First-principles data

- NaSbV4O12 (space group P-1): WC (remark: doubtful: it includes the strain energy of another functional's geometry) formation enthalpy -2.2 eV atom⁻¹
- Ga2SbNAs2 (space group P3m1): GGA-PBEsol formation enthalpy 0.1 eV atom⁻¹
- Sr2GaSe4 (space group P2_1/c): rev-vdW-DF2 (remark: doubtful: it includes the strain energy of another functional's geometry) formation enthalpy -1.4 eV atom⁻¹
- InAl7N2Sb6 (space group Pmm2): DFT-LDA (remark: doubtful: it includes the strain energy of another functional's geometry) formation enthalpy -0.1 eV atom⁻¹
- LiScHfCoCu2Al3 (space group Pm): GGA-PBEsol formation enthalpy -0.3 eV atom⁻¹
- Au2PbGa2 (space group P6_3/mmc): r²SCAN+rVV10 formation enthalpy -0.1 eV atom⁻¹
- K4Mg2SnSi (space group Amm2): LAK formation enthalpy -0.1 eV atom⁻¹
- Yb4SiSe3 (space group I4/mmm): HSE (remark: doubtful: it includes the strain energy of another functional's geometry) formation enthalpy -1.4 eV atom⁻¹
- MgVCo4Ga2 (space group P4/mmm): r²SCAN formation enthalpy -0.2 eV atom⁻¹
- KRuO3 (space group Pm-3m): AM05 (remark: doubtful: it includes the strain energy of another functional's geometry) formation enthalpy -1.3 eV atom⁻¹
- InAuS (space group R-3m): GGA-PBEsol formation enthalpy 0.0 eV atom⁻¹
- WRu4Ag3 (space group I4/mmm): r²SCAN formation enthalpy 0.6 eV atom⁻¹
- La2YBiO4Te2 (space group Amm2): SevenNet-l3i5 (machine-learned potential) formation enthalpy -2.5 eV atom⁻¹
- CdZnS2 (space group Pna2_1): MS-B86bl (remark: doubtful: it includes the strain energy of another functional's geometry) formation enthalpy -0.6 eV atom⁻¹
- La2Mg6SiGe (space group Amm2): r²SCAN formation enthalpy -0.4 eV atom⁻¹
- Pb2CdSnTe4 (space group Imma), Imma site ordering, fraction of unlike pairs = 62%: BEEF-vdW (remark: doubtful: it includes the strain energy of another functional's geometry) formation enthalpy -0.3 eV atom⁻¹
- KCd2Zn2As3 (space group R-3m): MACE-MPA-0 (machine-learned potential) formation enthalpy -0.3 eV atom⁻¹
- HfTi2N3 (space group P21/m): rev-vdW-DF2 (remark: doubtful: it includes the strain energy of another functional's geometry) formation enthalpy -1.9 eV atom⁻¹
- K2NiPbO4 (space group P2/m), ferromagnetically ordered: GGA-PBEsol formation enthalpy -1.1 eV atom⁻¹
- Fe6GaTl (space group P4/mmm): BEEF-vdW formation enthalpy 0.2 eV atom⁻¹
- MgLaNi2As2 (space group P-3m1): GGA-PBEsol formation enthalpy -0.8 eV atom⁻¹
- barium titanium selenide (space group Pm-3m): HSE formation enthalpy -1.6 eV atom⁻¹
- AgIn5 (space group P4/mmm): WC (remark: doubtful: it includes the strain energy of another functional's geometry) formation enthalpy 0.0 eV atom⁻¹
- Ru2CoPt4Cu (space group P4/mmm): optB88-vdW (remark: doubtful: it includes the strain energy of another functional's geometry) formation enthalpy 0.1 eV atom⁻¹